DFT results

With r2SCAN+rVV10//rev-vdW-DF2, we obtain for HCHO adsorbed on the Al/Rh termination of RhAl(110) (remark: the same calculation in rev-vdW-DF2 missed its lab check on binding energies) a harmonic ΔG_ads at 200 °C, 10 Pa of -0.10 eV, a harmonic ΔG_ads at 300 °C, 10 Pa of 0.17 eV and a harmonic ΔG_ads at 400 °C, 10 Pa of 0.42 eV.
With ωB97M(2)//PBE0-D3(BJ), we obtain for the gas-phase reaction SiH3N(CH3)2 → HN(CH3)2 + SiH2 (remark: the same calculation in ωB97M-V missed its lab check on main-group barriers) a transition-state enthalpy relative to reactants at 298 K, one step of 279.3 kJ/mol.
Calculations on gaseous GaMe2I (name: iododimethylgallium) with B2GP-PLYP-D3(BJ)//ωB97X-D3(BJ) yield a vertical ionization potential of 9.08 eV.
Calculations on an O atom (bonded to 2 In and 2 Zn; 2.94 Å from the defect) at an O vacancy (charge 0; the missing O was bonded to 2 In and 3 Zn; nearest metals Zn at 1.7 Å, In at 2.0 Å, Zn at 2.2 Å, Zn at 2.6 Å and In at 2.6 Å) in amorphous In-Zn oxide (In:Zn = 1:1) with HSE06 on r2SCAN geometries (remark: such values missed their lab check; a learned potential made the glass) yield an oxygen-17 quadrupolar coupling C_Q of -4.09 MHz.
Calculations on an O atom (neighbours Ga at 1.86 Å (which has 4 O), In at 2.11 Å (5 O), In at 2.22 Å (5 O); 3.56 Å from the defect) at an O vacancy holding one H (charge -1; as H on metal; the missing O was bonded to 4 In; nearest metals In at 1.9 Å, In at 2.0 Å, In at 2.3 Å, In at 2.3 Å and Ga at 3.5 Å) in amorphous phase of In-Ga-Zn-O with 3:1:2 cation stoichiometry with HSE06 on r2SCAN geometries (remark: such values missed their lab check; a learned potential made the glass; metals trap two of the electrons, and in HSE06 such forms are almost never as stable as charge +1) yield an oxygen-17 quadrupolar coupling C_Q of -3.21 MHz and an EFG asymmetry parameter η of 0.72.
With DD-RSH-CAM, we obtain for a Br(O) center in ZnInGaO₄ (IGZO) (R3m) (substitutional site 3a, first coordination shell 1 × Ga and 3 × Zn, average site-to-neighbour distance 1.98 Å) a minimum Br–Zn interatomic distance in charge state +1 of 2.40 Å and a displacement of Br from the lattice site in charge state +1 of 0.32 Å.
Calculations on the reaction AlCpCl* → AlCl* + (Cp)* on Al-terminated RuAl(100) with harmonic transition-state theory on optB88-vdW//rev-vdW-DF2 (remark: the same calculation in rev-vdW-DF2 missed its lab check on barriers; no saddle, and the path may rise further) yield a log10 of the rate constant of the forward reaction in s⁻¹ at 200 °C of 9.4, a log10 of the rate constant of the forward reaction in s⁻¹ at 300 °C of 9.8, a log10 of the rate constant of the forward reaction in s⁻¹ at 400 °C of 10.1 and a log₁₀(k_−1/s⁻¹), reverse step, per site with θ = 1 for each reacting adsorbate, T = 300 °C of 9.3.
Calculations on vacancy-mediated migration of Au in NiSi (nickel monosilicide) (Pnma) (Si-site species + V_Si pair, cell setting with b < a < c) with optB86b-vdW on r2SCAN geometries (remark: not checked against measurements) yield a solute–vacancy binding enthalpy at 0 K (positive when the pair is bound) of -0.08 eV.
With PBEsol + Landauer transport, we obtain for interstitial H at the Σ7 (321)[-111] symmetric tilt grain boundary in CsCl-type NiAl (solute coverage 1.09 atoms/nm²) (remark: the same calculation in r2SCAN missed its lab check on pure metals' clean boundaries; may not be converged) an increase in resistance-area product over the clean boundary of -0.015 fΩ m², a specific resistance of 0.695 fΩ m², an average probability of electron reflection of 42.1 % and a Landauer conductance per unit area of 0.6064 ×10¹⁵ S/m².
With CCSD(T)//ωB97X-D3(BJ), we obtain for dissociative electron capture by gaseous C₂H₃Cl to give C₂H₃ + Cl⁻ (parent molecule: chloroethylene) (remark: not checked against measurements) a 0 K thermochemical threshold energy of 0.46 eV.
Calculations on an O atom (bonded to 1 In and 3 Zn at 1.96 to 2.12 Å) in amorphous In-Zn-O with In:Zn = 1:3 (defect-free, melt-quenched sample 2) with HSE06 on r2SCAN geometries (remark: such values missed their lab check; a learned potential made the glass) yield an oxygen-17 quadrupolar coupling C_Q of 3.19 MHz.
Calculations on NH₃(ads) → NH₂(ads) + H(ads) on CoSi(100) with mixed Co/Si termination with rev-vdW-DF2 (remark: this method missed its lab check) yield an Ea from the adsorbed reactant of 1.18 eV and an apparent activation barrier, referenced to the gas-phase reactant of -0.05 eV.
With RPBE on r2SCAN geometries, we obtain for vacancy-mediated migration of Cu in Nb₄N₃ (I4/mmm) (on the Nb sublattice, in a pair with one Nb vacancy) (remark: the same calculation in r2SCAN missed its lab check) an activation energy of diffusion at a fixed vacancy concentration of 3.07 eV.
With r2SCAN, we obtain for zinc blende AlN with Sc on 20.8% of the cation sites (stress-free, one quasi-random Al38Sc10N48 cell) (remark: not checked against measurements) an E − Ewz of 88.7 meV per formula unit.
With LAK on r2SCAN geometries, we obtain for 3C-SiC (F-43m) with Sn on 0.926% of the C sites (4.5×10²⁰ cm⁻³) (periodic array of neutral dopants, at the undoped r2SCAN lattice, no spin-orbit coupling) (remark: the same calculation in HSE06 missed its lab check; other states lie between the host-like edges) a calculated shift in bandgap energy from the undoped to the doped crystal (host-like band edges) of 0.058 eV.
With r2SCAN+rVV10, we obtain for Ge-alloyed polar Pca2₁ Hf₀.₅Zr₀.₅O₂ with Ge on 6.25% of cation sites ((001) film, in-plane biaxial strain -1%, a single quasi-random Hf₁₅Zr₁₅Ge₂O₆₄ configuration) an average AIM (Bader) charge of Ge of 2.52 e, an average AIM (Bader) charge of Hf of 2.73 e, an average AIM (Bader) charge of Zr of 2.69 e and an average AIM (Bader) charge of O of -1.35 e.